{"formula": "initially clean β-Si3N4(10-10) with 2.3 N/nm² replaced by F (3 F per N)", "case": "removal of one surface atom as SiF4(g), surface area of 1.32 nm² per cell", "xc": "RPBE//r2SCAN+rVV10", "remark": "not checked against measurements; a rebuilt layer, which a real surface needn't reach; an upper bound", "ΔE_rem (minimum over sites found, any ligands supplied by the surface) [eV]": 7.74}
{"formula": "the gas-phase dissociative ionization e⁻ + TeI4 → TeI3 + I⁺ + 2 e⁻", "xc": "PBE0-D3(BJ)//ωB97X-D3(BJ)", "remark": "not checked against measurements", "Eth (thermochemical, 0 K) [eV]": 11.51}
{"formula": "P42/nmc tetragonal HfO2, Sc on 18.8% of cation sites, compensating O vacancies on 4.69% of O sites", "case": "fully relaxed Hf26Sc6O61 supercell, one special quasi-random structure", "xc": "GGA-PBEsol", "remark": "the same calculation in r2SCAN+rVV10 missed its lab check; the polar phase is strongly distorted; a more distorted form of the stress-free polar phase is lower; the tetragonal cell is distorted, and is tetragonal only on average; nearer to cubic than to tetragonal", "energy relative to the polar orthorhombic Pca2_1 phase [meV per formula unit]": -35.2}
{"formula": "monoclinic Al7BN8", "sg": "No. 8", "case": "substitutional Zr on the B site, ordered alloy", "xc": "r2SCAN with HSE06 band edges", "remark": "less sure for a partly filled d or f shell; a charge may not be stable; the carriers may be the host's own; the host's gap may be too narrow; this method missed its lab check", "acceptor ionization energy (0/-) [eV]": 5.04, "(0/-) thermodynamic transition level below the conduction band edge [eV]": 0.05}
{"formula": "dissociation of adsorbed AlH(acac) into adsorbed AlH and adsorbed acac on Al/Co-terminated CoAl(110)", "case": "acac: acetylacetonate", "xc": "rev-vdW-DF2", "remark": "this method puts whole depositions too far uphill", "reaction energy with each species adsorbed separately [eV]": 1.03}
{"formula": "organosilicate glass (SiCOH) with CH2 as a quarter of its bridges (modelled as Si32C16O48H32)", "case": "reaction Si-O + H2 → Si-H + H-O of one molecule with one Si-O bond, mean over 3 typical bonds", "xc": "r2SCAN on r2SCAN+rVV10 geometries", "remark": "barely checked against measurements; the glass is a bond-switching model; probably about 0.2 eV too low, to judge by coupled cluster on molecules", "energy of the transition state with respect to the separated reactants (free molecule and glass) [eV]": 2.90, "transition-state energy above the molecule's lowest state beside the bond [eV]": 2.90}
{"formula": "reaction MoCl* + H* → Mo* + HCl* on Mo/Si-terminated tetragonal MoSi2(110)", "xc": "optB88-vdW//rev-vdW-DF2", "remark": "the same calculation in rev-vdW-DF2 missed its lab check; a lower minimum lies just before the saddle", "energy barrier measured from the isolated adsorbed reactants [eV]": 2.12}
{"formula": "P42/nmc tetragonal HfO2, Be on 9.38% of cation sites, compensating O vacancies on 4.69% of O sites", "case": "fully relaxed Hf29Be3O61 supercell, one special quasi-random structure", "xc": "GGA-PBEsol", "remark": "not checked against measurements; the tetragonal cell is distorted, and is tetragonal only on average", "smallest pseudocubic lattice constant [Å]": 5.043, "median of the three pseudocubic lattice parameters [Å]": 5.058, "longest pseudocubic axis [Å]": 5.162}
{"formula": "C54 TiSi2(001) / about 5 Å of melt-quenched TiN / C54 TiSi2(001) junction", "case": "the lowest in energy of 3 small samples, listed from the bottom up, close-packed rows parallel, with a the shortest axis and c the longest", "xc": "r²SCAN", "remark": "this method missed its lab check; a learned potential made the glass; the film has reacted with the leads; the parted faces rebuild; it has moments that may be an artifact", "relaxed work of separation at the weakest unrelaxed cut [J m⁻²]": 3.09}
{"formula": "Al0.75Sc0.25N in the flat-layer P6_3/mmc-type hexagonal structure (planarity imposed), 16.7% of cation sites occupied by Ga", "case": "fully relaxed Al28Sc12Ga8N48 supercell, one special quasi-random structure", "xc": "GGA-PBEsol", "unit-cell dimension a [Å]": 3.406, "c [Å]": 4.309}
{"formula": "amorphous InGaZnO_x (In/Ga/Zn molar ratio 1/2/1)", "case": "Ga atom (with a share of the trapped electrons; neighbours O at 1.88, 1.90 and 1.94 Å; nearest metal Ga at 2.52 Å; 1.66 Å from the defect) at an O vacancy (charge 0; the missing O was bonded to 3 Ga; nearest metals Ga at 1.5 Å, Ga at 1.7 Å, Ga at 2.6 Å, Ga at 3.4 Å and Zn at 3.4 Å)", "xc": "r²SCAN", "remark": "not checked against measurements; a learned potential made the glass; with the core hole its sign may differ", "initial-state Ga 1s binding energy relative to the average for gallium in the defect-free film [eV]": 0.20, "change in the atom's initial-state Ga 1s binding energy on introducing the defect [eV]": -0.04}
{"formula": "gas-phase oxidative addition (OA) step [Ir(acac)(CO)] + CH3OH → [IrH(CH3O)(acac)(CO)]", "case": "acac: acetylacetonate", "xc": "PW6B95-D3(BJ)//ωB97X-D3(BJ)", "remark": "the same calculation in ωB97M-V missed its lab check on activation energies", "enthalpy barrier at 298 K with respect to the free reactants on the singlet potential energy surface [kJ/mol]": -45.9}
{"formula": "F-43m phase of InAs with Ga-for-In substitution at 6.25% of the In positions (doping level 1.1×10²¹ cm⁻³)", "case": "non-SOC calculation, ordered array of charge-neutral dopants, undoped r2SCAN+rVV10 cell parameters", "xc": "TASK on r2SCAN geometries", "remark": "the same calculation in HSE06 missed its lab check", "calculated doped-minus-undoped band gap difference using the host-like band edges [eV]": -0.054}
{"formula": "gaseous SiMe3(NHtBu)", "case": "name: (tert-butylamino)trimethylsilane", "xc": "B2GP-PLYP-D3(BJ)//ωB97X-D3(BJ)", "remark": "not checked against measurements", "vertical ionization energy [eV]": 8.30, "adiabatic ionization energy [eV]": 7.84}
{"formula": "F-covered RuAl(110) at a coverage of 8.0 F atoms/nm², starting from the clean surface", "case": "removal of one surface atom as AlF3(g), surface area of 1.00 nm² per cell", "xc": "RPBE//r2SCAN+rVV10", "remark": "not checked against measurements; a rebuilt layer, which a real surface needn't reach; an upper bound; r2SCAN+rVV10's magnetism here may be an artefact", "ΔE_rem (minimum over sites found, any ligands supplied by the surface) [eV]": 2.89}
{"formula": "Pt", "sg": "Fm-3m", "case": "N trapped at a vacancy, N next to 4 Pt, including the vacancy's formation, N taken from NH3 with release of H2", "xc": "r²SCAN", "remark": "not checked against measurements; run without spin, though r2SCAN would give the crystal moments; a site further from the vacancy may bind it more", "solution energy without ZPE correction [eV]": 3.45, "dissolution energy including zero-point vibrational energy [eV]": 3.06}
{"formula": "the aqueous cleavage of the Si-O bond of Si(CH3)(OH)2-OSiH3 (a cluster model of a low-k organosilicate) by NH2O⁻", "case": "3 further explicit waters, etchant at 1 mol/L, associative path", "xc": "LC-ωPBE-D3(BJ)/SMD//B3LYP-D4", "remark": "this method missed its lab check; the change with temperature is unreliable", "log10(k_Eyring/s⁻¹) per bond at 80 °C with 1 mol/L etchant": 3.3}
{"formula": "RuCl4 + SiH4 → Ru(SiH3)Cl3 + HCl (silylation, gas phase)", "xc": "ωB97X-D3(BJ)", "length of the newly formed H–Cl bond in the second product [Å]": 1.28, "Mayer bond order of the second product's new hydrogen–chlorine bond": 0.99}
{"formula": "isolated Ca⁰–Zn⁰ atom pair", "case": "lowest state found, classical two-body scattering using the repulsive portion of V(R), COM collision energy", "xc": "scalar-relativistic CCSD(T)", "remark": "not checked against measurements; less sure, as one determinant describes the pair poorly", "transport cross section at 100 eV [Å²]": 3.51, "transport cross section at 300 eV [Å²]": 2.01, "transport cross section at 1000 eV [Å²]": 1.04, "transport cross section at 3000 eV [Å²]": 0.519}
{"formula": "SiH2Br2(ads) → SiH2Br(ads) + Br(ads) on the W(110) surface", "xc": "RPBE//rev-vdW-DF2", "remark": "it probably has a faster way to split; further bonds break past the saddle", "forward activation barrier from the adsorbed reactant [eV]": 0.27, "apparent activation energy relative to the gas-phase reactant [eV]": -1.56}
{"formula": "gas-phase reaction AlH3(OMe2) → AlH3 + Me2O", "xc": "ωB97M-V//PBE0-D3(BJ)", "remark": "this method missed its lab check", "BDE_298 [kJ/mol]": 97.5, "Gibbs free energy of reaction at 298 K and 1 bar [kJ/mol]": 58, "Gibbs free energy of reaction at 500 K and 1 bar [kJ/mol]": 31, "Gibbs free energy of reaction at 700 K and 1 bar [kJ/mol]": 5}
{"formula": "4-layer stack of InSe in AbbA CaaC AccA CbbC stacking", "case": "stacking notation starts at the bottom, capitals mark anions", "xc": "rev-vdW-DF2 with spin-orbit coupling", "remark": "not checked against measurements", "valence-band maximum (VBM) energy referenced to the upper vacuum level, at a fraction 0.12 of the path from Γ to K [eV]": -5.621, "fraction of the VBM state localized on layer 1 from the bottom [%]": 18, "fraction of the VBM state localized on layer 2 from the bottom [%]": 32, "fraction of the VBM state localized on layer 3 from the bottom [%]": 32, "fraction of the VBM state localized on layer 4 from the bottom [%]": 18, "conduction band edge at Γ with respect to the vacuum level above the slab [eV]": -5.020}
{"formula": "short-circuited Rh(110)/Hf0.5Zr0.5O2(001)/Rh(110) capacitor with a polar Pca2_1 film", "case": "tFE = 8 cation layers, ordered alloy, Rh (FCC) strained to match the FE, single domain, abrupt metal/FE interfaces, P = 0 for cubic fluorite", "xc": "RPBE on r2SCAN+rVV10 geometries", "remark": "the same calculation in HSE06 missed its lab check", "EC − EF at the interface that the polarisation points away from [eV]": 2.14, "conduction-band offset from the electrode Fermi level (P toward the interface) [eV]": 2.25, "p-type SBH (polarization away from the interface) [eV]": 2.01, "Schottky barrier for holes ΦBp (P toward the contact) [eV]": 1.90}
{"formula": "zinc-blende GeSi", "case": "complex of a H interstitial and a H interstitial, an ordered alloy, charge 0, atom: Ge with 4 Si at 2.39 to 2.40 Å, 4.8 Å from the defect", "xc": "r2SCAN ΔSCF", "remark": "such values missed their lab check; one k-point can split like atoms by about 0.3 eV", "EB(Ge 2p) − EB(Ge 2p, perfect crystal) [eV]": -0.03, "initial-state component of the germanium 2p XPS chemical shift, referenced to the defect-free host [eV]": -0.03, "screening contribution to the Ge 2p binding-energy shift with respect to the pristine crystal [eV]": 0.00}
{"formula": "aqueous-phase Ge–H bond breaking by the H2F3⁻ ion in GeH(GeH3)2-H (a molecular model of germanium)", "case": "3 extra explicit H2O, [etchant] = 1 M, direct route, no adduct", "xc": "ωB97M-V/C-PCM//B3LYP-D4", "remark": "this method missed its lab check; the change with temperature is unreliable; ωB97M-V's barriers for Ge and SiGe are far above those from measured etch rates", "log10(k_Eyring/s⁻¹) per bond at 80 °C with 1 mol/L etchant": -9.7}
{"formula": "isolated Ti⁰–Nb⁰ atom pair", "case": "lowest state found, impact parameter b = 0, vs. Ecm", "xc": "scalar-relativistic r2SCAN", "remark": "not checked against measurements; r2SCAN's free Ti atom has a configuration that isn't the lowest in CCSD(T)", "minimum approach distance at an energy of 1 eV [Å]": 1.603, "minimum approach distance at an energy of 3 eV [Å]": 1.543, "minimum approach distance at an energy of 10 eV [Å]": 1.416, "minimum approach distance at an energy of 30 eV [Å]": 1.245, "minimum approach distance at an energy of 100 eV [Å]": 1.016, "minimum approach distance at an energy of 300 eV [Å]": 0.802}
{"formula": "the reaction CHOH* → CH* + OH* on Mo/N-terminated β-Mo2N(001)", "xc": "harmonic transition-state theory on optB88-vdW//rev-vdW-DF2", "remark": "the same calculation in rev-vdW-DF2 missed its lab check on barriers; the program warned about an electronic state; the saddle has no imaginary mode on a rigid slab", "200 °C forward rate constant, log10(k/s⁻¹)": 10.7, "300 °C forward rate constant, log10(k/s⁻¹)": 11.1, "400 °C forward rate constant, log10(k/s⁻¹)": 11.4}
{"formula": "zircon-type hafnium(IV) silicate", "case": "complex of a H interstitial and substitutional Ti on the Hf site, charge +1, C1 symmetry, local vibrational mode: the 3rd highest of 4, a bend or wag of H across its bond to O, in a phonon gap", "xc": "PBEsol at r2SCAN's lattice", "remark": "its lab check passed, but had no case like this", "harmonic frequency ω [cm^-1]": 789}
{"formula": "gas-phase EI fragmentation pathway HCNH + e⁻ → [NH]⁺ + CH + 2e⁻", "case": "parent molecule: iminomethyl radical", "xc": "PBE0-D3(BJ)//ωB97X-D3(BJ)", "remark": "not checked against measurements; a ground state's spin is unsure", "Eth (thermochemical, 0 K) [eV]": 20.81}
{"formula": "bond-breaking step MoOCl4* → MoOCl3* + Cl* on oxygen-precovered molybdenum (110), 6.2 O nm⁻²", "case": "in-plane cell area 1.12 nm²", "xc": "harmonic transition-state theory on rev-vdW-DF2", "remark": "this method missed its lab check on clean surfaces' barriers; an adsorbed state may be short-lived; it may split as it lands; no saddle, as the path falls straight to the products; may be too fast, as any rise to the separated fragments isn't counted", "200 °C forward rate constant, log10(k/s⁻¹)": 10.7, "300 °C forward rate constant, log10(k/s⁻¹)": 10.9, "400 °C forward rate constant, log10(k/s⁻¹)": 11.1}
{"formula": "ZnMe2 adsorbed on bare amorphous InGaZnO4", "case": "coverage 0.86 per nm², intact", "xc": "r2SCAN+rVV10", "remark": "one small patch, and a learned potential made the glass; at best metastable, as a reacted form is lower in r2SCAN+rVV10", "surface preparation energy (distortion to the adsorption geometry) [eV]": 0.59, "deformation energy of the adsorbate [eV]": 1.07, "E_int between the deformed adsorbate and surface [eV]": -3.00, "dispersion component of the adsorption energy from the nonlocal correlation functional [eV]": -0.29}
{"formula": "isolated He⁰–Os⁰ atom pair", "case": "lowest-lying state found, measured from the free-atom dissociation limit", "xc": "scalar-relativistic PBE0", "remark": "not checked against measurements; lacks spin-orbit coupling, which matters here", "interaction energy at a separation of 1.2 Å [eV]": 6.227, "interaction energy at a separation of 1.3 Å [eV]": 3.824, "interaction energy at a separation of 1.4 Å [eV]": 2.512, "interaction energy at a separation of 1.5 Å [eV]": 1.847, "interaction energy at a separation of 1.6 Å [eV]": 1.544, "interaction energy at a separation of 1.8 Å [eV]": 1.020}